DFT results

According to RPBE ΔSCF on r²SCAN+rVV10 geometries, an O atom (in OH; bonded to H, and to 2 W of the surface) of reacted MeSO3H (split into CH3O2S (on W) and OH (on W)) on pristine tungsten (110) substrate (coverage 0.88 per nm²) (remark: its lab check passed, but had no case like this; other products may be lower) has an O 1s BE (vs. E_F, one-point calibration to experiment) of 531.53 eV.

At the DFT-r2SCAN level, cleavage on the (110) plane of RuAl (Pm-3m, #221) (cut between atomic planes 2.11 Å apart, with Ru and Al outermost on both sides) shows a broken-bond density of 63.7 per nm² and an elastic stiffness C′_33 (x′_3 along the plane normal) of 386 GPa.

At the HSE06 on r²SCAN+rVV10 geometries level, antipolar orthorhombic (Pbca) Hf0.25Zr0.75O2 with uncompensated vacancies on 3.12% of the O sites (stress-free, one quasi-random Zr24Hf8O62 cell) (remark: not checked against measurements) shows a total energy relative to the ferroelectric orthorhombic phase (Pca21) of -11.9 meV per formula unit.

At the PBEsol (partly with r²SCAN force constants) + T-matrix and Boltzmann transport level, a substitutional Er impurity at the Sn site in cassiterite (SnO2) (charge -1, no free-carrier scattering, 1e20 defects/cm³) (remark: the same calculation in r2SCAN missed its lab check on dopants that give free carriers) shows an average phonon-defect scattering rate at 1.5 THz due to the mass difference only of 0.20 ns⁻¹, an average phonon-defect scattering rate at 2 THz due to the mass difference only of 0.97 ns⁻¹, an average phonon-defect scattering rate at 3 THz due to the mass difference only of 14 ns⁻¹, an average phonon-defect scattering rate at 4 THz due to the mass difference only of 8.8 ns⁻¹, an average phonon-defect scattering rate at 6 THz due to the mass difference only of 5.9 ns⁻¹ and an average phonon-defect scattering rate at 8 THz due to the mass difference only of 11 ns⁻¹.

At the r²SCAN+rVV10 level, a freestanding (101)-oriented Hf0.5Zr0.5O2 thin film 8 cation layers thick, cut from the ferroelectric orthorhombic Pca2_1 phase (polar axis c, Hf and Zr in alternate planes, with 5 H2O taken up on each face per 37 Å² cell) (remark: not checked against measurements) shows an interlayer spacing between cation layers 1 and 2 (numbered from the positively polarized surface) of 1.678 Å, an interlayer spacing between cation layers 2 and 3 (numbered from the positively polarized surface) of 1.863 Å, an interlayer spacing between cation layers 3 and 4 (numbered from the positively polarized surface) of 1.842 Å, an interlayer spacing between cation layers 4 and 5 (numbered from the positively polarized surface) of 1.833 Å, an interlayer spacing between cation layers 5 and 6 (numbered from the positively polarized surface) of 1.836 Å and an interlayer spacing between cation layers 6 and 7 (numbered from the positively polarized surface) of 1.830 Å.

According to DFT-PBEsol, a free-standing 0.46 nm diameter [110] nanowire of Co (Fm-3m, #225) (4 atoms per repeat) (remark: this method missed its lab check on elements' work functions) has a work function of 4.37 eV.

At the DFT (LDA) level, rutile TiO2 with 2 Dy_Ti and 1 V_O per 12-f.u. cell (lowest arrangement found, stress-free, space group P1, the ideal rutile cell's axes a ≤ b) (remark: not checked against measurements; the rutile cell is partly reconstructed; the rutile cell can't hold a distortion that may lower it; the cell is polar, so this may be a frozen ferroelectric's response; undoped rutile TiO2 comes out much too soft; includes local shifts around the defects) shows a P_ion (formal charges) of 14.6 μC/cm².

According to binary-encounter-Bethe (BEB) theory on Hartree-Fock orbitals with an ωB97M-V threshold, gaseous Ru(MeCp) (name: (methylcyclopentadienyl)ruthenium) (remark: not checked against measurements; Hartree-Fock's electronic state may differ from DFT's) has a k_iz (Maxwellian, T_e = 2 eV) of 1.9e-15 m³/s, a k_iz (Maxwellian, T_e = 3 eV) of 9.1e-15 m³/s, a k_iz (Maxwellian, T_e = 5 eV) of 4.1e-14 m³/s and a k_iz (Maxwellian, T_e = 10 eV) of 1.7e-13 m³/s.